Computed values

Crystal  Symmetry  System  Functional  Remark  Result  measured
Ni (nickel)  R3̄m  (101̄1) surface plane, 10.5-Å-thick slab  HISS  doubtful: the cells may be in different spin or electronic states, so their differences needn't come from the stated change  work function 4.43 eV  Ni (Fm-3m): work function 5 eV (approximate value, photoelectric)
ilmenite-type ZnGeO3  R-3  Ta substituting for Zn, 25% Ta  rSCAN  -  calculated widest gap near the Fermi level 1.215 eV; calculated gap between filled and empty levels 0.000 eV  -
intermetallic TiNi₂CuAl₂  Amm2  (010) surface plane, 8.5-Å-thick slab  r2SCAN  -  mean distance to the nearest neighbour 2.480 Å; distance between the film's outermost nuclei 6.761 Å; shortest distance between two atoms 2.417 Å  -
Heusler TiFe₂Ga  -  (110) surface plane, 6.1-Å-thick slab  LDA  doubtful  spin polarisation near the Fermi level -33.78 %  -
intermetallic Rh₈Cu  I4/mmm  (100) surface plane, 8.0-Å-thick slab  r2SCAN+D3(BJ)  -  work function 4.38 eV  -
potassium rubidium uranium oxide (KRbU₂O₆)  Fm3̄m  -  LDA  doubtful: the gap is so narrow that the bands may be crossed or inverted  calculated band gap 0.05 eV  -
intermetallic ZrTaCo₂Ni₂  Imm2  -  PBEsol  -  density 10.97 g/cm³; mean distance to the nearest neighbour 2.506 Å; lattice constant a 4.735 Å; lattice constant b 4.802 Å; lattice constant c 6.755 Å; mean distance from Co to its 6 nearest neighbours 2.391 Å  -
strontium indium gallium oxide (Sr₂In₃GaO₈)  R3̄m  -  LDA  doubtful: it includes the strain energy of another functional's geometry  energy of formation -2.26 eV/atom  -
NaFeGe₂O₆  C2/c  neutral Fe vacancy, cell size N_atoms = 40  DD-r2SCANH  not the ground state  calculated gap between filled and empty levels 0.536 eV; net spin moment of the cell 12 μB; largest spin moment on one atom 4.123 μB  -
titanium tantalum niobium carbide (TiTa₂NbC₄)  I4̄m2  (100) surface plane, 8.8-Å-thick slab  rev-vdW-DF2  -  work function 3.92 eV  -
intermetallic Sr₂AgZn₄Ga₃  P4̄m2  neutral antisite Ag on the Zn sublattice (site 3 of 3), 30 atoms per supercell, pure elements as reference  GAM  doubtful: it includes the strain energy of another functional's geometry  defect formation energy 0.22 eV  -
V2Ru3Ir3  P-6m2  Au substituting for Ir, 1 in 9  optB88-vdW  -  density of states within about 0.4 eV of the Fermi level 0.987 states/eV per atom  -